Calculated properties

At the DFT (LDA) level, trigonal Hg<sub>2</sub>Sb<sub>2</sub>Te<sub>5</sub> in P-3m1, trigonal (P-3m1-ordered, unlike-pair fraction 43%) shows a density of states N(E) averaged over approximately E<sub>F</sub> ± 0.4 eV of 0.432 states/eV per atom.

According to LAK, hexagonal HfNb<sub>2</sub>Mo<sub>3</sub>N<sub>6</sub> in P-6m2, hexagonal (P-6m2-ordered, unlike-pair fraction 0%) has a density of states N(E) averaged over approximately E<sub>F</sub> ± 0.4 eV of 0.493 states/eV per atom.

According to rev-vdW-DF2, hexagonal V<sub>2</sub>WMoS<sub>8</sub> in P-6m2, hexagonal has a density of states N(E) averaged over approximately E<sub>F</sub> ± 0.4 eV of 0.321 states/eV per atom, a DOS spin polarization near E<sub>F</sub> of -15.81 % and a largest on-site spin moment of 0.648 μ_B.

At the DFT (LDA) level, rhombohedral Mo<sub>3</sub>TaCo<sub>12</sub> in R-3m, rhombohedral shows a density of states N(E) averaged over approximately E<sub>F</sub> ± 0.4 eV of 0.910 states/eV per atom.

At the DFT-r2SCAN level, Au4Cu2Pd3Sb3 in P3m1 shows a density of states N(E) averaged over approximately E<sub>F</sub> ± 0.4 eV of 0.455 states/eV per atom.

At the PW91 level, orthorhombic Mn<sub>2</sub>CoNi in Pmmm, orthorhombic (external pressure of 12 GPa) shows a density of states N(E) averaged over approximately E<sub>F</sub> ± 0.4 eV of 1.240 states/eV per atom and a largest on-site spin moment of 2.103 μ_B.

According to DFT (LDA), monoclinic SbB<sub>3</sub>N<sub>4</sub> in C2/m, monoclinic has a density of states N(E) averaged over approximately E<sub>F</sub> ± 0.4 eV of 0.111 states/eV per atom.

According to MS2, cubic MnPtAs in F-43m, cubic (spin-unpolarized) (remark: doubtful) has a density of states N(E) averaged over approximately E<sub>F</sub> ± 0.4 eV of 0.915 states/eV per atom.